Crystal  Symmetry  Case  Method  Remark  Result
HfAsP  P4/nmm  -  r²SCAN  -  DOS near EF (about ±0.2 eV) 0.327 states/eV per atom; Drude plasma energy ħω_p averaged over directions 5.108 eV; free-carrier plasma energy in the ab plane 6.022 eV; c-axis Drude plasma frequency 2.399 eV; ρ × λ (directional average) 14.58 10⁻¹⁶ Ω m²; ρ0λ within the basal plane 10.76 10⁻¹⁶ Ω m²
monoclinic Cd4SSe2Te  No. 6  -  PBEsol  -  E_form -0.52 eV/atom
monoclinic Ge7Si  No. 8  -  MACE-MPA-0 (machine-learned potential)  -  lowest zone-center optical phonon frequency (negative if imaginary) 71.38 cm^-1
orthorhombic OP2  No. 62  -  HSE06+D3(BJ)  -  computed band gap Eg 0.00 eV
orthorhombic CdCu2PbS2Se2  No. 42  -  PBEsol  -  lowest zone-center optical phonon frequency (negative if imaginary) 52.25 cm^-1; κl,avg (300 K) 4.907 W/m-K; orientation-averaged phonon thermal conductivity at 300 K for isotopically pure material 4.954 W/m-K
monoclinic lanthanum lutetium bismuth oxide (La3Lu3Bi2O6)  No. 8  -  r²SCAN  -  mean atomic volume 19.9 Å3/atom
Be2ZnHgSe4  I-4  -  PET-OMat-S (machine-learned potential)  -  lowest zone-center optical phonon frequency (negative if imaginary) 55.23 cm^-1
tetragonal Na2O4RbSb  No. 121  +2% biaxial strain in the (001) plane  r2SCAN+D3(BJ)  -  lowest zone-center optical phonon frequency (negative if imaginary) 104.2 cm^-1; orientationally averaged electronic relative permittivity εr,∞ 2.720; mean long-wavelength refractive index 1.649; refractive index difference ne − no 0.016
orthorhombic intermetallic Fe2Pd4CuPt  No. 65  -  r²SCAN  -  DOS near EF (about ±0.4 eV) 0.592 states/eV per atom; spin polarization ratio near the Fermi energy -38.50 %; max. Γ phonon freq. (computed cell) 238.2 cm^-1; highest spin moment of any atom 3.543 μ_B; E_mix (ref. FePd2Cu and FePd2Pt, both I4/mmm) 9.159 meV atom⁻¹
rhombohedral indium gallium titanium nitride (In2Ga2TiN5)  No. 160  on the lattice of In2Ga2AlN5  HSE06  -  net spin moment 0.09 Bohr magnetons per atom
tetragonal intermetallic Sc2Ru4ZnGa  No. 123  -  PBEsol  without LO-TO splitting  highest Γ-point phonon frequency 262 cm^-1
monoclinic Cu2HgSeSiTe3  No. 8  -  BEEF-vdW  -  DOS near EF (about ±0.2 eV) 0.045 states/eV per atom